First-principles data

formula & case & method & remark & lower bound for the base-10 logarithm of the ratio of uptake rates on clean, unterminated Si versus Al$_2$O$_3$ at 400 °C & lower bound for the base-10 logarithm of the ratio of uptake rates on clean, unterminated Si versus Al$_2$O$_3$ at 500 °C & lower bound for the base-10 logarithm of the ratio of uptake rates on clean, unterminated Si versus Al$_2$O$_3$ at 600 °C & log₁₀ of the bare Si to Al$_2$O$_3$ uptake-rate ratio at 400 °C (upper limit) & log₁₀ of the bare Si to Al$_2$O$_3$ uptake-rate ratio at 500 °C (upper limit) & log₁₀ of the bare Si to Al$_2$O$_3$ uptake-rate ratio at 600 °C (upper limit) \\
\hline
clean Si(100)-p(2×2) with buckled dimers vs. amorphous Al$_2$O$_3$ with 7.2 OH/nm² & initial uptake of B2H6 with no inhibitor, precursor partial pressure 10 Pa & transition-state theory on rev-vdW-DF2//r2SCAN+rVV10 (no better than guessing on published processes) & this method missed its lab check on sticking probabilities; first steps on ideal surfaces, not a film's selectivity; one patch of a glass that a learned potential made; the limits are for a further step that takes 1 s or no time; the slab has a lower form; this approach missed its lab check on selectivity; uptake on Al2O3 may be too high; uptake on bare Si may be too low & -1.3 & -2.8 & -3.9 & 4.0 & 3.4 & 3.0 \\